Simulation summary

compound & space group & method & result \\
\hline
CoPdCu & Imm2 & MACE-MPA-0 (machine-learned potential) & bulk modulus B 153 GPa \\
Sn2BiTeSe3 & C2 & vdW-DF-C09 & density of states within about 0.4 eV of the Fermi energy 0.305 states/eV per atom \\
Cl5 In1 Mg1 & Immm & DFT-HSE06 & theoretical direct gap E_g,dir 3.540 eV; median optical transition energy E_med 10.42 eV \\
Al3 As1 In2 P4 & R3m & HISS & theoretical energy band gap 1.71 eV \\